Computed values

compound, space group, theory, V/N [Å3/atom]
monoclinic SrBi5, "C2/m, No. 12", HSE06, 33.4
trigonal InSiTe3, "P-31m, No. 162", HSE06+D3, 31.4